Calculated properties

WC gives B7MnY3 (Cmcm, no. 63) a magnetic moment of 0.0 μB per atom.

PBE0@PBE gives NaYO2 (R-3m) a calculated smallest direct gap of 6.596 eV.